Formula, Symmetry, Case, Theory, Remark, Result
bare Rh(111) surface, -, "ordered monolayer of the phosphonic acid C7H9O3P (R-PO(OH)2 → RPO3H* + ½ H2, R = benzyl)", BEEF-vdW on rev-vdW-DF2 geometries, this kind of calculation missed its lab check, "surface coverage that minimizes the energy per molecule (out of 3.22, 4.02 and 4.6) 3.22 molecules/nm²"
monoclinic zirconium dioxide, "P21/c, no. 14", "Ru on the Zr site (Ru_Zr), charge -3, spin 1/2, about C1 symmetry, nucleus: Zr with 7 O at 2.01 to 2.30 Å and 1 Ru at 2.79 Å, 2.79 Å from the atom with the most spin", PBEsol on HSE06 geometries, not checked against measurements; this charge is never the stable one, quadrupole interaction constant eQV_zz/h for zirconium-91 -17.0 MHz
quartz (silicon dioxide), "P3221, no. 154", "Zr on the Si site neighboring Zr on the Si site (Zr_Si–Zr_Si), charge +1, spin 1/2, about C1 symmetry, nucleus: Si with 4 O at 1.60 to 1.62 Å, 3.26 Å from the atom with the most spin", r²SCAN on HSE06 geometries, the isotropic part lacks core polarization, A_iso(²⁹Si) 1.95 MHz; axial spin-dipolar term b of the ²⁹Si A-tensor (A∥ = a_iso + 2b) -0.44 MHz
"ScI3/Al3Sc(111) adsorption system (Al/Sc-terminated, 5.2 C2H5/nm² preadsorbed)", -, 1.16 nm² cell, rev-vdW-DF2, -, longest Sc-I bond length in the adsorbate 2.72 Å
4H-silicon carbide, -, "Ti on the Si site neighboring O in an interstitial position (Ti_Si–O_i), in its lowest form at each charge", HSE, not checked against measurements, "lowest of the three principal elastic dipole components, charge +1, Fermi level pinned to the VBM (positive = lattice dilation) 4.6 eV; intermediate principal value of the elastic dipole tensor (positive = expansive) for charge state +1, Fermi level at the VBM 19.9 eV; highest principal component of the elastic dipole tensor, P_max (charge state +1, Fermi level at the valence band maximum, positive for expansion of the host) 37.2 eV"
the reaction Co(EtCp)2* → Co(cyclo[C(CHCH3)CHCHCHCH])(EtCp)* + H* on Si-terminated CoSi2(111) precovered with 2.0 (EtCp) per nm², -, 1.49 nm² cell, harmonic transition-state theory on optB88-vdW//rev-vdW-DF2, "the same calculation in rev-vdW-DF2 missed its lab check on clean surfaces' barriers; the layer rearranges into a higher form than its reference, and a lower one may exist; the search may have missed a lower arrangement of the layer; may be too fast, as any rise to the separated fragments isn't counted", "log10(k_f/s⁻¹) at 200 °C -4.1; log10(k_f/s⁻¹) at 300 °C -1.2; log10(k_f/s⁻¹) at 400 °C 0.8; log10 of the reactive uptake coefficient at 300 °C, excluding site blocking by the layer -10.0"
"InGaZnO4:Lu (R3m, 11.1% substitution on the Ga site, [Lu] = 1.4×10²¹ cm⁻³)", -, "crystal with Ga and Zn in separate layers, periodic array of neutral dopants, at the undoped r2SCAN lattice, no spin-orbit coupling", TASK on r²SCAN geometries, not checked against measurements, "VBM shift upon doping, with host-core alignment 0.011 eV; valence-band-edge spectral weight after doping 98 %; Lu-projected weight of the valence-band edge 0.3 %; energy shift of the bottom of the conduction band on doping, with the cores of the host atoms lined up 0.119 eV; unfolded weight at the conduction band edge E_c 96 %; percentage contribution of lutetium to the conduction band minimum (CBM) 1.3 %"
amorphous 3:2:1 indium-gallium-zinc oxide, -, "O atom (bonded to 2 In and 2 Ga; 3.64 Å from the defect) at interstitial H (charge -1; as a hydroxyl; nearest metals Ga at 2.4 Å, In at 2.8 Å, Zn at 2.9 Å, Zn at 3.0 Å and Ga at 3.6 Å)", r²SCAN, "such values missed their lab check; a learned potential made the glass; it may ionize in a larger cell; metals trap two of the electrons, and in HSE06 such forms are almost never as stable as charge +1; includes a lasting rearrangement of the glass", ¹⁷O quadrupolar coupling constant C_Q 2.16 MHz; asymmetry η_Q of the quadrupole coupling tensor 0.40
A1 (fcc) Cu as an ideal crystal, -, "pulled normal to (11-1) at 0 K with the lateral lattice held and no shear, in its smallest cell, which allows no slip, tension positive", RPBE, -, axial stress at an applied strain of 18% 18.4 GPa; axial stress at an applied strain of 21% 18.8 GPa; axial stress at an applied strain of 21.75% 18.8 GPa; axial stress at an applied strain of 22.5% 18.8 GPa; axial stress at an applied strain of 24% 18.7 GPa; axial stress at an applied strain of 27% 18.0 GPa
"AlH(CH3)2(ads) → Al(CH3)2(ads) + H(ads) on θ-CuAl2(001) (Al termination, Cl precoverage 9.6 nm⁻²)", -, 1.46 nm² cell, rev-vdW-DF2, "this method missed its lab check on clean surfaces' barriers; the layer has a lower arrangement that the search missed; the surface itself rearranges; the layer rearranges into a higher form than its reference, and a lower one may exist; may include a further rebuilding of the surface; it binds differently on the clean surface", "TS energy shift, covered minus clean surface, gas-referenced 0.13 eV"
clean Pd(111) surface, -, "C atom (bonded to 2 O and C) of intact adsorbed acetic acid, coverage 0.95 per nm²", PBEsol ΔSCF on r²SCAN+rVV10 geometries, -, "E_B(C 1s) (E_F = 0, calibrated to one experimental line) 287.60 eV"
intermediate of the gas-phase oxidative addition NbCp(CO)3 + SiH2Cl2 → NbH(SiHCl2)Cp(CO)3, -, "singlet, with both the old and the new bonds", PBE0-D3(BJ)//ωB97X-D3(BJ), not checked against measurements, ΔH(298 K) relative to separated reactants -113.4 kJ mol⁻¹
Nb4N3, I4/mmm, "Zn migration by the vacancy mechanism, on Nb's site, paired with a vacancy of Nb", r²SCAN, this method missed its lab check, activation energy of diffusion at a fixed vacancy concentration 3.41 eV
a-Ga2O3, -, "one triplet O2 molecule, at one cell's lowest site, centred 2.37 Å from the nearest atom of the undisturbed glass, closest contact O to O 2.39 Å", r²SCAN+rVV10, not checked against measurements; a learned potential made the glass; the search can miss sites where the gas takes an electron or reacts, "insertion energy (from the gas phase, negative when bound) 0.54 eV; zero-point energy correction to the solution energy 0.05 eV"
the product complex of the gas-phase protolysis TiHCl3 + H2 → TiH2Cl2 + HCl, -, singlet, ωB97X-D3(BJ), -, entropy relative to the separated reactants at 298 K and 1 bar -93.7 J/(mol K); Hirshfeld fragment charge (first reactant) -0.07 e
aluminum nitride, -, "Mg on the Al site neighboring H in an interstitial position (Mg_Al–H_i), charge +1, spin 1/2, about Cs symmetry, nucleus: N with 4 Al at 1.88 to 1.90 Å, 2.93 Å from the atom with the most spin", PBEsol on HSE06 geometries, -, isotropic part of the nitrogen-14 hyperfine tensor 1.28 MHz; ¹⁴N anisotropic hyperfine constant b (A∥ = a + 2b) 2.97 MHz; ¹⁴N quadrupole coupling constant e²qQ/h 0.32 MHz; net spin within the atom's Voronoi cell 0.057 electrons